Simulation summary

fcc Cu, monovacancy | DFT (PBEsol) (remark: this method missed its lab check) | isotropic principal value of the elastic dipole (positive if it expands the crystal): -4.1 eV
MgO (space group Fm-3m), Cu on Mg's site, in its lowest form at each charge | r2SCAN meta-GGA (remark: the supercell may bias an open shell's anisotropy; not checked against measurements) | isotropic principal value of the elastic dipole (positive if it expands the crystal) (charge +1, Fermi level at the valence band top): -1.0 eV
B2 AlRu (space group Pm-3m, no. 221), vanadium replacing ruthenium | DFT (PBEsol) (remark: not checked against measurements) | isotropic principal value of the elastic dipole (positive if it expands the crystal): 2.7 eV
rock-salt TiN (space group Fm-3m), Sc on Ti's site | DFT (PBEsol) (remark: not checked against measurements) | isotropic principal value of the elastic dipole (positive if it expands the crystal): 5.7 eV
zinc-blende SZn (space group F-43m, no. 216), sulfur vacancy defect, minimum-energy configuration at every charge state | DD-r²SCAN (remark: not checked against measurements) | isotropic principal value of the elastic dipole (positive if it expands the crystal) (charge +2, Fermi level at the valence band top): 10.5 eV
L12 Al3Sc (space group Pm-3m, no. 221), tantalum replacing scandium | RPBE (remark: not checked against measurements) | isotropic principal value of the elastic dipole (positive if it expands the crystal): -3.8 eV
diamond cubic Si, substitutional tungsten, minimum-energy configuration at every charge state | r2SCAN meta-GGA | isotropic principal value of the elastic dipole (positive if it expands the crystal) (charge 0): 3.7 eV
Rh (space group Fm-3m), Co on Rh's site | RPBE (remark: the same calculation in PBEsol missed its lab check) | isotropic principal value of the elastic dipole (positive if it expands the crystal): -3.2 eV
diamond-cubic Ge (space group Fd-3m), Si on Ge's site, in its lowest form at each charge | DD-r²SCAN | isotropic principal value of the elastic dipole (positive if it expands the crystal) (charge 0): -1.5 eV
Al (space group Fm-3m), Zr on Al's site | RPBE (remark: the same calculation in PBEsol missed its lab check) | isotropic principal value of the elastic dipole (positive if it expands the crystal): 3.9 eV
3C-CSi, iridium replacing silicon, minimum-energy configuration at every charge state | r2SCAN meta-GGA (remark: not checked against measurements) | isotropic principal value of the elastic dipole (positive if it expands the crystal) (charge +1, Fermi level at the valence band top): 7.9 eV
NiSi2 (space group Fm-3m, no. 225), palladium replacing nickel | r2SCAN meta-GGA (remark: not checked against measurements) | isotropic principal value of the elastic dipole (positive if it expands the crystal): 9.2 eV
alpha-W, substitutional zirconium | DFT (PBEsol) (remark: this method missed its lab check) | isotropic principal value of the elastic dipole (positive if it expands the crystal): 7.8 eV
zinc-blende GaP, lithium interstitial, in the lowest-energy configuration along its migration path | r2SCAN meta-GGA (remark: not checked against measurements) | isotropic principal value of the elastic dipole (positive if it expands the crystal) (charge +1, Fermi level at the valence band top): 4.8 eV
zinc-blende GaAs (space group F-43m), B on Ga's site, in its lowest form at each charge | HSE06 hybrid DFT | isotropic principal value of the elastic dipole (positive if it expands the crystal) (charge 0): -10.2 eV
CaF2-type CoSi2, iridium replacing cobalt | r2SCAN meta-GGA (remark: not checked against measurements) | isotropic principal value of the elastic dipole (positive if it expands the crystal): 9.9 eV
rock-salt CTa, tin replacing tantalum | DFT (PBEsol) (remark: not checked against measurements) | isotropic principal value of the elastic dipole (positive if it expands the crystal): 9.0 eV
BN (space group F-43m), Cr on B's site, in its lowest form at each charge | r2SCAN meta-GGA (remark: not checked against measurements) | isotropic principal value of the elastic dipole (positive if it expands the crystal) (charge +1, Fermi level at the valence band top): 23.0 eV
C (space group Fd-3m), Y on C's site, in its lowest form at each charge | HSE06 hybrid DFT | isotropic principal value of the elastic dipole (positive if it expands the crystal) (charge -1, Fermi level at the valence band top): 50.5 eV
fcc Au, substitutional tungsten | r2SCAN meta-GGA (remark: the same calculation in PBEsol missed its lab check) | isotropic principal value of the elastic dipole (positive if it expands the crystal): -0.7 eV
3C-Ag, titanium-vacancy complex, in the lowest-energy configuration along its migration path | DFT (PBEsol) (remark: a rival form or path lies close; this method missed its lab check) | isotropic principal value of the elastic dipole (positive if it expands the crystal): -4.2 eV
Nb (space group Im-3m), Al on Nb's site | r2SCAN meta-GGA (remark: the same calculation in PBEsol missed its lab check) | isotropic principal value of the elastic dipole (positive if it expands the crystal): -2.7 eV
fcc Ir (space group Fm-3m), Be on Ir's site | r2SCAN meta-GGA (remark: the same calculation in PBEsol missed its lab check) | isotropic principal value of the elastic dipole (positive if it expands the crystal): -8.7 eV
cubic InP (space group F-43m, no. 216), silicon replacing indium, minimum-energy configuration at every charge state | HSE06 hybrid DFT | isotropic principal value of the elastic dipole (positive if it expands the crystal) (charge +1, Fermi level at the valence band top): -6.8 eV